Pbam Pb3O4(100) on F-43m BAs(110)
functional: r2SCAN+rVV10 with HSE06 band edges
barrier height for holes going from Pb3O4 to BAs: -1.41 eV
barrier height for electrons going from BAs to Pb3O4: -1.42 eV

P4_2/mnm SnO2(100)/P4_2/mnm MgF2(110)
functional: r2SCAN+rVV10 with HSE06 band edges
barrier height for holes going from SnO2 to MgF2: 2.06 eV
barrier height for electrons going from MgF2 to SnO2: -4.72 eV

I-42m Ag2BaGeS4(001)/Fm-3m BaTe(100)
functional: r2SCAN+rVV10 with HSE06 band edges
barrier height for holes going from Ag2BaGeS4 to BaTe: 0.37 eV
barrier height for electrons going from BaTe to Ag2BaGeS4: -0.05 eV

I-42d MgGeP2(100) on I-42d MgSiAs2(100), fit 2
functional: DFT-HSE06
remark: not checked against measurements
barrier height for holes going from MgGeP2 to MgSiAs2: -0.28 eV
barrier height for electrons going from MgSiAs2 to MgGeP2: 0.05 eV